r2SCAN run on an O vacancy with added 2 F near the interface of Si4O5N2 on Si(001), 0.6 Å into the amorphous Si4O5N2 from interface 1 (remark: one site in one model; its depth differs with its charge; not checked against measurements) finished: E_b relative to 2 free F atoms (positive if bound), at fixed charge q = 0 = 11.63 eV, binding energy relative to 2 free F atoms (positive if bound), Fermi level at the VBM of Si = 11.63 eV, E_bind (positive = bound) referenced to 2 F atoms in vacuum, E_F = (E_VBM + E_CBM)/2 of Si = 11.63 eV, binding energy relative to 2 atomic F (positive if bound), E_F = E_VBM + E_g of Si = 11.63 eV
HISS run on complex of one oxygen vacancy and 2 fluorine atoms near the interface of amorphous Al2O3 on single-layer MoS2, at a depth of 1.5 Å in amorphous Al2O3 from interface 1 (remark: one site in one model; not checked against measurements) finished: E_b relative to 2 free F atoms (positive if bound), at fixed charge q = 0 = 12.58 eV
r2SCAN run on an O vacancy with added 2 F near the interface of monoclinic HfO2(001) on amorphous SiO2, 5.9 Å into the monoclinic HfO2 from interface 1 (remark: one site in one model; its depth differs with its charge; not checked against measurements) finished: E_b relative to 2 free F atoms (positive if bound), at fixed charge q = +1 = 9.42 eV, E_b relative to 2 free F atoms (positive if bound), at fixed charge q = 0 = 12.08 eV, E_b relative to 2 free F atoms (positive if bound), at fixed charge q = -1 = 11.89 eV, E_b relative to 2 free F atoms (positive if bound), at fixed charge q = -2 = 11.84 eV, binding energy (positive if bound) relative to 2 free F atoms (Fermi level at the VBM of monoclinic HfO2) = 6.61 eV, binding energy (positive if bound) relative to 2 free F atoms (Fermi level at mid-gap of monoclinic HfO2) = 10.53 eV
r2SCAN run on O vacancy decorated with 2 F atoms near the amorphous La2O3/amorphous SiO2 interface, at a depth of 1.8 Å in amorphous La2O3 from interface 1 (remark: one site in one model; a nearby site is lower; a lower state of another sort isn't counted; includes a wider rearrangement of the stack; not checked against measurements) finished: E_b relative to 2 free F atoms (positive if bound), at fixed charge q = +1 = 11.76 eV